* cyclo[C(CH)CCCHCH(O)](ads) + O(ads) → cyclo[C(CH)CCCCH(O)](ads) + OH(ads) on Ir(100): optB88-vdW//rev-vdW-DF2 (remark: not checked against measurements) reaction energy (each species adsorbed separately) 0.44 eV
* Si(100)-(2×1), with one F on each dimer atom, etch step (*Si)2(*SiF)SnF + F2(g) → (*Si)2SnF2 + *SiF2 (F2 breaking the Sn-Si dimer bond; Sn in place of the reacting Si atom), 1.18 nm² cell: r2SCAN+rVV10 (remark: not checked against measurements) reaction energy (from the separated reactants to the product) -7.66 eV
* N₂O* dissociation to N₂* and O* on Rh(111) with 1.9 preadsorbed methylcyclopentadienyl groups per nm², 1.57 nm² cell: optB88-vdW//rev-vdW-DF2 (remark: not checked against measurements) reaction energy (each species adsorbed separately) -2.33 eV
* Ge(100)-(2×1), with one Br on each dimer atom, etch step (*Ge)2(*GeBr)GeBr + F(g) → (*Ge)2GeBrF + *GeBr• (F• breaking the Ge-Ge dimer bond), 1.28 nm² cell: RPBE//r2SCAN+rVV10 (remark: not checked against measurements) reaction energy (from the separated reactants to the product) -2.28 eV, reaction energy (from the separated reactants to the product, at the best site found) -2.79 eV
* dissociation of adsorbed Si₂H₆ into SiH₃SiH₂* and H* on the Ni/Si-terminated (111) surface of NiSi at a Cp precoverage of 1.9 nm⁻², 1.54 nm² cell: optB88-vdW//rev-vdW-DF2 (remark: not checked against measurements) reaction energy (each species adsorbed separately) -1.37 eV
* reaction AlH(CH3)2* → AlH(CH3)* + CH3* on Al-terminated RuAl(100) precovered with 2.5 Me-amd per nm², 1.61 nm² cell, Me-amd: N,N'-dimethylacetamidinate: optB88-vdW//rev-vdW-DF2 (remark: this method puts whole depositions too far uphill) reaction energy (each species adsorbed separately) 0.08 eV
* reaction Al(CH3CH(CH2)CH3)(Cp)* → Al(CH3CH(CH2)CH3)* + (Cp)* on Al/Cu-terminated θ-CuAl2(101): r2SCAN+rVV10//rev-vdW-DF2 (remark: this method puts whole depositions too far uphill) reaction energy (each species adsorbed separately) -0.21 eV
* Al(CH₂CHCH₂)(ads) → Al(ads) + CH₂CHCH₂(ads) on Ni₂Al₃(101̄1), Al termination: RPBE//rev-vdW-DF2 (remark: this method puts whole depositions too far uphill) reaction energy (each species adsorbed separately) -0.65 eV
* ring opening of adsorbed cyclo[C(CH₃)N(CH₃)SiN(CH₃)] to SiN(C(CH₃)(NCH₃))(CH₃)* on Ni(111): r2SCAN+rVV10//rev-vdW-DF2 (remark: not checked against measurements) reaction energy (each species adsorbed separately) -0.24 eV
* clean AlN(000-1)-2×2 with Al adatoms, reaction HCl(g) → Cl* + H* (dissociative adsorption; Cl goes to the Al adatom and H to the N rest atom) at an adatom and the nearest rest atom (bare Al and bare N), 1.00 nm² cell: HSE06-D3(BJ)//r2SCAN+rVV10 (remark: not checked against measurements) reaction energy (from the separated reactants to the product) -4.39 eV
* amorphous SiO₂ with a surface OH concentration of 4.1 per nm², reaction O-H* + O-Mn(iPr-amd)* → (O)2Mn* + HiPr-amd (later ligand exchange; following O-H* + Mn(iPr-amd)2 → O-Mn(iPr-amd)* + HiPr-amd; the grafted Mn is bonded to one O and one OH of the surface; iPr-amd = N,N'-diisopropylacetamidinato), 1.45 nm² cell: rev-vdW-DF2//r2SCAN+rVV10 (remark: not checked against measurements; a second program differs on some of this step's energies; one patch of a glass that a learned potential made) reaction energy (to the separated products) 1.26 eV, reaction energy (to the adsorbed products, before desorption) -0.41 eV, desorption energy of the gaseous product 1.67 eV
* HCOOH* → HCOO* + H* on Ru(0001) precovered with 2.0 CH₂CHCHCH₂/nm², 1.02 nm² cell: rev-vdW-DF2 (remark: not checked against measurements) reaction energy (each species adsorbed separately) -1.01 eV
* HI* dissociation into H* and I* on CO-covered Mo(110) (CO coverage 12.5 nm⁻²), 1.12 nm² cell: r2SCAN+rVV10//rev-vdW-DF2 (remark: not checked against measurements) reaction energy (each species adsorbed separately) -1.97 eV
* amorphous La2Si2O7, reaction Si-O + HF → Si-F + H-O of one molecule with one Si-O bond, at one 1.61 Å bond picked as typical, with the attacked Si bonded to 4 O, and the leaving O to 1 Si and 3 La at angles of 94°, 96° and 145° to the bond: r2SCAN+rVV10 (remark: this method missed its lab check on reaction energies; a learned potential made the glass; other bonds change too; the search is unsure in glasses with a metal; the attacked bond doesn't fully break) reaction energy (from the free gas and the empty glass, negative if favourable) 0.45 eV
* elementary step CH₃CH(CH₃)CH₃* → CH₃CH(CH₂)CH₃* + H* on D0₂₃-type ZrAl₃(110) with Al termination: RPBE//rev-vdW-DF2 (remark: not checked against measurements) reaction energy (each species adsorbed separately) 0.38 eV
* amorphous Si3N4 with 4.3 NH2 and 4.3 NH per nm², reaction NH2* + H2S → SH* + NH3 (surface group's replacement), 1.16 nm² cell: rev-vdW-DF2//r2SCAN+rVV10 (remark: not checked against measurements; its edge-sharing tetrahedra may be unusually reactive; one patch of a glass that a learned potential made; the by-product is still bonded) reaction energy (from the separated reactants to the adsorbed products, before desorption) 0.16 eV
* the reaction Al(CH2CHCH2)I2* → Al(CH2CHCH2)I* + I* on Al-terminated NiAl(100): optB88-vdW//rev-vdW-DF2 (remark: this method puts whole depositions too far uphill) reaction energy (each species adsorbed separately) -0.15 eV
* the reaction cyclo[CH(SiH3)CHCHCHCH]* → cyclo[CH(SiH2)CHCHCHCH]* + H* on Si-terminated Mo5Si3(110): r2SCAN+rVV10//rev-vdW-DF2 (remark: not checked against measurements) reaction energy (each species adsorbed separately) -0.87 eV
* the reaction SiHN(CH3)2* → SiN(CH3)2* + H* on Mo/Si-terminated tetragonal MoSi2(110): rev-vdW-DF2 (remark: not checked against measurements) reaction energy (each species adsorbed separately) 0.06 eV
* CH₃CHCH₂* → CH₃CHCH* + H*, Al/Cu-terminated η2-CuAl(001), axes b < c < a: optB88-vdW//rev-vdW-DF2 (remark: not checked against measurements) reaction energy (each species adsorbed separately) 0.69 eV
* (112̄0) facet of α-AlF₃, ligand transfer F* + SiHCl(CH3)2 → Cl* + SiHF(CH3)2, which hands Cl to a top Al atom (originally bonded to 5 F), 1.39 nm² cell: rev-vdW-DF2//r2SCAN+rVV10 (remark: not checked against measurements; the ligand ends on another atom) reaction energy (from the most strongly bound state found to the separated products) 1.24 eV
* the reaction HfI4* + SiCl3* → HfI3* + SiCl3I* on Si-terminated HfSi(210) (axes b < c < a): RPBE//rev-vdW-DF2 (remark: this method puts whole depositions too far uphill; an adsorbate has partly split) reaction energy (each species adsorbed separately) 0.85 eV
* elementary step CHCHNH₂* → CHCHNH* + H* at the Co/Si-terminated (110) surface of CoSi₂: RPBE//rev-vdW-DF2 (remark: not checked against measurements) reaction energy (each species adsorbed separately) -0.39 eV
* hybrid organosilica glass (SiCOH) with CH₂ substituted for one in four bridging oxygens (simulation cell Si₃₂C₁₆O₄₈H₃₂), reaction Si-C + H2S → Si-SH + H-C of one molecule with one Si-C bond, lowest found in a search over such bonds: r2SCAN on r2SCAN+rVV10 geometries (remark: the same calculation in r2SCAN+rVV10 missed its lab check on reaction energies; the glass is a bond-switching model) reaction energy (from the free gas and the empty glass, negative if favourable) -0.35 eV
* Ta(CH₃O)(NH₂)* dissociation into Ta(NH₂)* + CH₃O* on the nitrogen-terminated (101̄1) surface of ε-TaN: RPBE//rev-vdW-DF2 (remark: this method puts whole depositions too far uphill) reaction energy (each species adsorbed separately) 0.60 eV
* bare wurtzite ZnO(10-10), etch step (*F)(*O)3ZnF → the surface without it + ZnF2(g) (ZnF2 leaving; once the site has reacted with 2 HF), 1.34 nm² cell: rev-vdW-DF2//r2SCAN+rVV10 (remark: not checked against measurements) reaction energy (to the separated products) 3.02 eV, desorption energy of the gaseous product 1.41 eV
* the reaction Si2H6* + Cl* → SiH3SiH2* + HCl* on Si-terminated Mo3Si(110) precovered with 8.9 Cl per nm², 1.35 nm² cell: r2SCAN+rVV10//rev-vdW-DF2 (remark: not checked against measurements; an adsorbed state may be short-lived; the layer rearranges into a higher form than its reference, and a lower one may exist) reaction energy (each species adsorbed separately) 0.49 eV
* clean MgO(100), ligand transfer O* + SiF4 → O-SiF3* + F*, which hands F to a top Mg atom (originally bonded to 5 O), 1.41 nm² cell: r2SCAN+rVV10 (remark: not checked against measurements; includes a rearrangement of the surface) reaction energy (from the separated reactants to the product) 0.09 eV
* elementary step H₂O* + I* → HI* + OH* on Si/Ti-terminated Ti₅Si₃(0001): optB88-vdW//rev-vdW-DF2 (remark: not checked against measurements; the program warned about an electronic state) reaction energy (each species adsorbed separately) 0.62 eV
* fluorinated monoclinic ZrO₂(1̄11) surface at a F coverage of 18.0 nm⁻², ligand transfer F* + AlCl(CH3)2 → Cl* + AlF(CH3)2, which hands Cl to a top Zr atom (originally bonded to 5 F and 3 O; already with 1 Cl in place of as many F), 1.33 nm² cell: r2SCAN+rVV10 (remark: not checked against measurements; the ligand ends on another atom; the starting surface has a lower form; the surface is metastable, as it has a lower form) reaction energy (from the most strongly bound state found to the separated products) 1.96 eV